Simulation summary

Calculations on polar orthorhombic (Pca21) Hf0.5Zr0.5O2 with Al on 6.25% of the cation sites, Gd on 6.25% of the cation sites and compensating vacancies on 3.12% of the O sites (stress-free, one quasi-random Hf14Zr14Al2Gd2O62 cell, uniform polarization reversal with oxygen crossing the cation planes, through Pbcm) with DFT-LDA (remark: not checked against measurements) yield a switching barrier of 141.0 meV per formula unit, an energy of the reversed state relative to the start, with the dopants left in place of 3.9 meV per formula unit and a spontaneous polarization (half the charge switched along c) of 77.2 μC/cm². With DFT-LDA, we obtain for wurtzite AlN with Ca on 8.33% of the cation sites and Zr on 8.33% of the cation sites ((0001) film at -3% biaxial strain, one quasi-random Al40Ca4Zr4N48 cell, uniform polarization reversal through the layered hexagonal structure) (remark: not checked against measurements) a switching barrier of 558.7 meV per formula unit, an energy of the reversed state relative to the start, with the dopants left in place of 18.1 meV per formula unit and a spontaneous polarization (half the charge switched along c) of 139.9 μC/cm². With r²SCAN, we obtain for wurtzite-type Zn$_{0.67}$Mg$_{0.33}$O containing Sn at 4.17% of cation sites and charge-balancing cation vacancies at 4.17% of cation sites (stress-free, one quasi-random Zn28Mg16Sn2O48 cell, lowest unconstrained path found for polarization reversal in 48 formula units) (remark: not checked against measurements) a switching barrier of 16.4 meV per formula unit. With r²SCAN+rVV10, we obtain for polar orthorhombic (Pca21) ZrO2 with Zn on 3.12% of the cation sites and compensating vacancies on 1.56% of the O sites ((111) film at 0% biaxial strain, one quasi-random Zr31ZnO63 cell, uniform polarization reversal through the tetragonal structure) (remark: not checked against measurements) a switching barrier of 29.5 meV per formula unit, an energy of the reversed state relative to the start, with the dopants left in place of 8.0 meV per formula unit, a spontaneous polarization (half the charge switched along c) of 48.8 μC/cm² and a spontaneous polarization (normal to the film) of 28.5 μC/cm². Calculations on wurtzite Al$_{0.75}$Sc$_{0.25}$N in which Si replaces 8.33% of the cations and C replaces 8.33% of the anions (stress-free, one quasi-random Al32Sc12Si4C4N44 cell, uniform polarization reversal through the layered hexagonal structure) with r²SCAN+rVV10 (remark: not checked against measurements) yield a switching barrier of 172.2 meV per formula unit, an energy of the reversed state relative to the start, with the dopants left in place of 46.2 meV per formula unit and a spontaneous polarization (half the charge switched along c) of 118.2 μC/cm². With r²SCAN+rVV10, we obtain for wurtzite Al$_{0.67}$Sc$_{0.33}$N co-doped with 4.17% C and 4.17% O on the anion sublattice (stress-free, one quasi-random Al32Sc16C2N44O2 cell, lowest unconstrained path found for polarization reversal in 48 formula units) (remark: not checked against measurements) a switching barrier of 66.5 meV per formula unit. Calculations on polar orthorhombic (Pca21) Hf0.5Zr0.5O2 with Ga on 12.5% of the cation sites and compensating vacancies on 3.12% of the O sites ((111) film at +2% biaxial strain, one quasi-random Hf14Zr14Ga4O62 cell, lowest unconstrained path found for polarization reversal in 32 formula units) with r²SCAN (remark: not checked against measurements; the polar phase is strongly distorted) yield a switching barrier of 62.6 meV per formula unit. With GGA-PBEsol, we obtain for polar Pca2₁ Hf$_{0.5}$Zr$_{0.5}$O$_{2}$ with cation-site fractions of 12.5% Sc and 6.25% W (stress-free, one quasi-random Hf13Zr13Sc4W2O64 cell, uniform polarization reversal with oxygen crossing the cation planes, through Pbcm) (remark: not checked against measurements) a switching barrier of 161.1 meV per formula unit, an energy of the reversed state relative to the start, with the dopants left in place of 0.3 meV per formula unit and a spontaneous polarization (half the charge switched along c) of 70.6 μC/cm². With r²SCAN, we obtain for polar orthorhombic (Pca21) HfO2 with Ce on 6.25% of the cation sites ((001) film at +3% biaxial strain, one quasi-random Hf30Ce2O64 cell, uniform polarization reversal with oxygen crossing the cation planes, through Pbcm) (remark: not checked against measurements) a switching barrier of 198.2 meV per formula unit, an energy of the reversed state relative to the start, with the dopants left in place of -0.1 meV per formula unit and a spontaneous polarization (half the charge switched along c) of 78.6 μC/cm². Calculations on polar Pca2₁ Hf$_{0.5}$Zr$_{0.5}$O$_{2}$ with cation-site fractions of 6.25% Mg and 12.5% Nb (stress-free, one quasi-random Hf13Zr13Nb4Mg2O64 cell, lowest unconstrained path found for polarization reversal in 32 formula units) with HSE06 on r²SCAN+rVV10 geometries (remark: not checked against measurements) yield a switching barrier of 28.5 meV per formula unit. Calculations on polar orthorhombic Hf$_{0.75}$Zr$_{0.25}$O$_{2}$ with Ge substituting for 6.25% of the cations (stress-free, one quasi-random Hf23Zr7Ge2O64 cell, lowest unconstrained path found for polarization reversal in 32 formula units) with DFT-LDA (remark: not checked against measurements) yield a switching barrier of 31.4 meV per formula unit. Calculations on HfO$_{2}$:Gd (Pca2₁, 6.25% cation-site substitution, 1.56% of O sites vacant for charge balance) ((001) film at +3% biaxial strain, one quasi-random Hf30Gd2O63 cell, lowest unconstrained path found for polarization reversal in 32 formula units) with r²SCAN+rVV10 (remark: not checked against measurements; the path passes a structure below both polar states; its saddle is one of uniform reversal) yield a switching barrier of 23.2 meV per formula unit.